Computed values

Compound; System; Theory; Remark; Vibrational frequency in the harmonic approximation [1/cm]
bare (0001)-oriented Ru; gain peak (mostly the symmetric C-H stretch of CH3 bonded to Si) in the infrared difference spectrum (after less before, reacting groups only, field normal to the surface, 20 cm-1 line width) of the step SiMe3* → SiMe2* + Me* (earlier: SiMe3(NMe2) dissociates at its bond to NMe2), cell covering 1.0 square nanometres; r²SCAN+rVV10; "such values missed their lab check in r2SCAN+rVV10; the product may have lower forms"; 3006
α-cristobalite SiO2(101) with 4.9 single silanols per nm²; "band of the bend of OH bonded to Hf (the higher in wavenumber of 2 such; one mode per cell) at the reacting site after the step Hf-O-H* + SiMe3(NMe2) → Hf-O-SiMe3* + HNMe2 (earlier: HfCl4 binds at O-H and loses Cl as HCl, then H2O replaces the grafted group's Cl with OH, releasing HCl (three times)), 1.6 nm² cell"; rev-vdW-DF2; "such values missed their lab check in r2SCAN+rVV10; another conformer than in r2SCAN+rVV10; the product may have lower forms; less sure, as it couples to atoms that were held"; 715
Si(100)-(2×1), with one H on each dimer atom; band of the symmetric C-H stretch of CH2 bonded to two C (one mode per cell) at the reacting site after the step Si-H* + Ru(EtCp)(dmpd) → Si-Ru(EtCp)* + Hdmpd (dmpd = 2,4-dimethylpentadienyl), 1.2 nm² cell; PBEsol; the product may have lower forms; 2915